FeSn2 (Fmmm) by vdW-DF-cx → net magnetic moment μ 0.00 μ_B/atom
Ru4CoNi5 (P2/m, monoclinic) by HSEsol → net magnetic moment μ 0.74 μ_B/atom
VSe2 (P6_3mc, hexagonal) by DFT-LDA → net magnetic moment μ 0.12 μ_B/atom
MnFe2In (Fm-3m, cubic) by DFT-LDA → net magnetic moment μ 0.52 μ_B/atom
TiMnMo (Imma, orthorhombic) by DFT-LDA → net magnetic moment μ 0.21 μ_B/atom
Co2Fe3 (C2/m) by DFT (r2SCAN) → net magnetic moment μ 2.40 μ_B/atom
Hf2VC (P6_3/mmc, hexagonal) by PBEsol+SOC → net magnetic moment μ 0.29 μ_B/atom
TiVO4 (Pnc2, orthorhombic) by DFT (PBEsol) → net magnetic moment μ 0.17 μ_B/atom